r2SCAN+rVV10 gives the W(110)–fluorite-structured CaF$_2$(111) interface (remark: this method failed a lab check: a work of adhesion's change between two substrates) a work of separation of 0.60 J/m², a work of adhesion (at most twice the metal's surface energy) of 0.60 J/m² and a contact angle of 148 degrees.